Calculated properties

Task: estimate the r²SCAN+rVV10 result for Rb2MnCrS4 (space group Fddd, orthorhombic).
Answer: shear modulus μ 10.4 GPa, E 26.8 GPa, Poisson's ratio 0.29, density 3.11 g/cc, hydrostatic bulk modulus 19.9 GPa and universal anisotropic index 1.3

Task: estimate the r²SCAN+U result for TiV2O6 (space group Cm, monoclinic).
Answer: number of 3d electrons per titanium atom in filled states 1.9, occupied Ti 3d band center relative to the valence band maximum -4.72 eV, number of 3d electrons per vanadium atom in filled states 2.9, occupied V 3d band center relative to the valence band maximum -3.72 eV, number of 2p electrons per oxygen atom in filled states 4.9 and occupied O 2p band center relative to the valence band maximum -4.04 eV

Q: What does DFT (r2SCAN) give for Ni3In2S2 (space group R-3m)?
A: The reflectance at 450 nm is 39 %, the reflectance at 550 nm is 42 %, the reflectance at 633 nm is 42 % and the reflectance at 650 nm is 41 %.

Task: estimate the r²SCAN+rVV10 result for CeUH2Cl4 (space group P-6m2, hexagonal).
Answer: mean atomic volume 22 Å3/atom

Q: What does r²SCAN + spin-orbit coupling give for C6H11AlCl2O (space group P-1, triclinic)?
A: The energy separation of the spin-split valence bands is 0.00 meV, the linear spin-splitting coefficient for holes is 0.00 eV Å, the spin splitting of the conduction band is 0.00 meV and the coefficient α of the linear-in-k spin splitting in the conduction band is 0.00 eV Å.

Task: estimate the DFT (r2SCAN) result for CaAl2TeO6 (space group C2/c, monoclinic).
Answer: average net Bader charge per Ca atom 1.61 e, average net Bader charge per Al atom 2.57 e, average net Bader charge per Te atom 2.44 e and average net Bader charge per O atom -1.53 e

Task: estimate the DFT (r2SCAN) result for Co3MnSe4 (space group P-43m, cubic).
Answer: bulk/shear modulus ratio 1.35, longitudinal sound velocity 3.47 km/s, vt 2.12 km/s, Debye velocity 2.34 km/s, Debye temperature TD 251 K and κL,min 0.56 W/(m·K)

Q: What does DFT (r2SCAN) give for La2Pd3AlGe4 (space group P-4m2, tetragonal)?
A: The unscreened intraband plasma energy is 4.36 eV, the smallest principal value of unscreened ħω_p is 2.59 eV, the lowest-energy plasmon is 13.70 eV, the solar absorptance of an opaque sample is 45 %, the daylight transmission at 10 nm thickness is 26 % and the width of the energy range where the principal components of Re ε differ in sign is 0.00 eV.